When the reaction [C4H7O]* + Ru(EtCp)2 → EtCp* + [C4H7O]Ru(EtCp)* (Ru(EtCp)2 = bis(ethylcyclopentadienyl)ruthenium) at a full inhibitor layer of butanal (bound by butanal → C4H7O* + ½ H2; 6.1 per nm²) on Co(0001) (clean surface) (10 Pa gas pressure, 1.47 nm² cell) is calculated with transition-state theory on optB88-vdW//r2SCAN+rVV10 (remark: not checked against measurements; a structure isn't fully relaxed; a surface atom is drawn up, over an unknown barrier; from a constrained structure, not a true saddle; the final products' energy is unknown; with estimated vibrations), the log10 of the net rate per site in s⁻¹, ignoring competing reactions (150 °C) is -94.7, the log10 of the net rate per site in s⁻¹, ignoring competing reactions (250 °C) is -76.9 and the log10 of the net rate per site in s⁻¹, ignoring competing reactions (350 °C) is -64.7.
When the reaction Si-H* + Hf(MeCp)2Me(OMe) → Si-Me* + HfH(MeCp)2(OMe) (Hf(MeCp)2Me(OMe) = methoxo(methyl)bis(methylcyclopentadienyl)hafnium) on Si(100)-(2×1), with one H on each dimer atom (1.18 nm² cell) is calculated with r2SCAN+rVV10 (remark: not checked against measurements), the reaction energy (from the separated reactants to the adsorbed products) is -0.84 eV, the reaction energy (from the separated reactants to the separated products) is -0.25 eV and the desorption energy of the gaseous product is 0.59 eV.